amorphous In-Zn oxide (In:Zn = 2:1), O atom (bonded to 4 In; 3.46 Å from the defect) (the higher in coupling of 2 such) at an O vacancy (charge 0; the missing O was bonded to 2 In and 1 Zn; nearest metals In at 1.5 Å, In at 1.9 Å, Zn at 2.1 Å, Zn at 3.6 Å and In at 3.6 Å)
functional: LAK on r²SCAN geometries
remark: such values missed their lab check; a learned potential made the glass; includes a lasting rearrangement of the glass
C_Q(¹⁷O): -0.97 MHz

AuAl2 (space group Fm-3m), free-standing 0.96 nm diameter [100] nanowire, 24 atoms per repeat, as Al16Au8
functional: r²SCAN
remark: this method missed its lab check on elements' work functions
workfunction ϕ: 4.49 eV

gaseous GaF, name: gallium monofluoride
functional: G0W0@ωB97X-D3(BJ)//ωB97X-D3(BJ)
binding energy of occupied level 1, counted from the highest, with levels of like energy grouped: 10.5 eV

bare NiAl(110), surface Ni atom (bonded to 6 Al and 3 Ni, and to W of the adsorbate; 0.2 Å below the adsorbate-free surface's top heavy atom) beside intact adsorbed WCl6, coverage 1.08 per nm²
functional: RPBE ΔSCF on r²SCAN+rVV10 geometries
remark: its lab check passed, but had no case like this; partly dissociated, with a bond stretched by over 18%; may be in another magnetic state; at best metastable, as a reacted form is lower
EB(Ni 2p3/2) (EF = 0, calibrated to one experimental line): 852.93 eV
Ni 2p3/2 binding energy shift relative to the substrate peak: 0.05 eV